First-principles data

The reaction B-N + HBr → B-Br + H-N of one molecule with one B-N bond in a-SiBCN containing 8 at.% H (Si28B24N54C8H10 cell) (one 1.47 Å bond screened for low product energy, nearest neighbours 3 N for the attacked B and 3 B for the leaving N, whose remaining bonds lie 96° and 118° from this one) was studied in r2SCAN+rVV10 (remark: this method missed its lab check on reaction energies; the glass is a bond-switching model; this glass's gap and easiest reactions may be those of defects; the attacked bond doesn't fully break), where its reaction free energy (25 °C, 1 bar of each gas) equals -1.30 eV, its reaction free energy (400 °C, 1 bar of each gas) equals -0.68 eV and its reaction free energy (900 °C, 1 bar of each gas) equals 0.12 eV. The reaction Si-Si + CH3OH → Si-OCH3 + H-Si of one molecule with one Si-Si bond in amorphous Si:H at 10 at.% H concentration (cell composition H12Si108) (at one 2.43 Å bond picked for a low product, with the attacked Si bonded to 4 Si, and the leaving Si to 4 Si at angles of 62°, 91° and 119° to the bond) was studied in r2SCAN+rVV10 (remark: this method missed its lab check on reaction energies; a learned potential made the glass; some cells of the glass have a lower form), where its reaction free energy (25 °C, 1 bar of each gas) equals -0.75 eV, its reaction free energy (400 °C, 1 bar of each gas) equals 0.00 eV and its reaction free energy (900 °C, 1 bar of each gas) equals 0.96 eV. Within r2SCAN+rVV10, the reaction Si-Si + NH3 → Si-NH2 + H-Si of one molecule with one Si-Si bond in a-SiO_x with x = 1.75 (simulation cell: Si40O70) (single site chosen for a low-energy TS: bond length 2.37 Å, Si under attack bound to 3 O and 1 Si, departing Si bound to 3 O and 1 Si with angles of 107°, 110° and 112° to that bond) (remark: this method missed its lab check on reaction energies; the glass is a bond-switching model) is found to have a reaction free energy (25 °C, 1 bar of each gas) of -0.22 eV, a reaction free energy (400 °C, 1 bar of each gas) of 0.37 eV and a reaction free energy (900 °C, 1 bar of each gas) of 1.11 eV. The reaction Si-O + CH3OH → Si-OCH3 + H-O of one molecule with one Si-O bond in non-crystalline HfSiO4 (at one 1.62 Å bond of the attacked SiO4 unit, selected for low transition-state energy, the leaving O bound to 1 Si and 2 Hf at 93° and 171° from the bond) was studied in r2SCAN+rVV10 (remark: this method missed its lab check on reaction energies; a learned potential made the glass; other bonds change too; the search is unsure in glasses with a metal; the attacked bond doesn't fully break), where its reaction free energy (25 °C, 1 bar of each gas) equals 0.48 eV, its reaction free energy (400 °C, 1 bar of each gas) equals 1.20 eV and its reaction free energy (900 °C, 1 bar of each gas) equals 2.12 eV.